Simulation summary

* TlPa3O8 (space group R-3m): HSE06 hybrid DFT calculated bandgap energy 2.72 eV
* Bi3TiF13 (space group Cmcm, orthorhombic): r2SCAN meta-GGA net magnetic moment μ 0.00 μ_B/atom
* Lu2TiO5 (space group Cmcm, orthorhombic): r2SCANh calculated bandgap energy 4.40 eV
* Mn2FeCoAl4 (space group C2/m, monoclinic): r2SCAN meta-GGA V/N 12.8 Å3/atom
* potassium metavanadate (space group Pbcm, orthorhombic): r2SCAN meta-GGA net magnetic moment μ 0.00 μ_B/atom
* half-Heusler TiRhSb (space group F-43m): r2SCAN meta-GGA theoretical density 7.96 g/cm3, ΔE vs. competing phases -278 meV/atom, cohesive energy 5.16 eV/atom
* bismuth sulfide (space group R-3m, rhombohedral): r2SCAN+D4 interlayer sliding barrier 1.68 meV/Å^2, interlayer sliding barrier (at the harder gap if there are two) 1.68 meV/Å^2
* Cu2Ti5O12 (space group P21/c): r2SCAN+U+rVV10 maximum magnetic moment on an individual atom 0.68 μB, magnetization 0.00 T, magnetic energy difference ΔE = E_other − E_FM (lowest-energy other order) -22 meV per magnetic atom
* Sc2Ti12W4B4C17 (space group R-3m), (0001) surface: r2SCAN meta-GGA surface formation energy 0.98 J/m2
* KNdCl4 (space group P4/nbm, tetragonal): r2SCAN+rVV10 (remark: 4f moments left out) net magnetic moment μ 0.00 μ_B/atom
* Mn4VN5 (space group I4/m): r2SCAN meta-GGA formation energy per atom -0.70 eV/atom
* Ni5CuZnGa2As (space group R3m, rhombohedral): r2SCAN+rVV10 net magnetic moment μ 0.00 μ_B/atom
* MoBe31C16 (space group I-43m): r2SCAN meta-GGA V/N 7.1 Å3/atom
* Nb2MoC3 (space group P-3m1, trigonal): r2SCAN meta-GGA V/N 10.9 Å3/atom
* Na3LiDy4Cu24O32 (space group Im-3, cubic): r2SCAN+U V/N 10.6 Å3/atom
* K8Tl3Nb2O6F9 (space group I4/mmm): r2SCAN meta-GGA net magnetic moment μ 0.00 μ_B/atom
* In2SeS2 (space group Cm, monoclinic): r2SCAN meta-GGA r2SCAN electronic dielectric constant 7.76
* Li2MgSnSe4 (space group P2_12_12_1, orthorhombic): r2SCAN+rVV10 V/N 26.1 Å3/atom
* CaSnAs2 (space group I-42d, tetragonal): HSE06+D3 formation energy per atom -0.56 eV/atom
* KCu3Ni3Sc(P2O7)4 (space group P2, monoclinic): r2SCAN+U V/N 11.0 Å3/atom
* Sn3O4 (space group P21/c): the study of doping limits (r2SCAN+rVV10, against HSE06's band edges) p-type dopability limit above the valence band edge 0.11 eV, n-type doping limit below the CBM -0.30 eV, doping limit (lesser of n-type and p-type) -0.30 eV
* Lu2HfS5 (space group P-1, triclinic), element: S: r2SCAN+D4 formation energy of a surface S vacancy 4.47 eV
* NaLiCa2Mn2V4(PO4)6 (space group P1, triclinic): r2SCAN+U elastic shear modulus 45 GPa, modulus of elasticity 118 GPa
* copper germanate (space group Pmmn, orthorhombic), (201) face: r2SCAN+U+rVV10 (remark: perhaps lowered by a distortion) surface formation energy 0.31 J/m2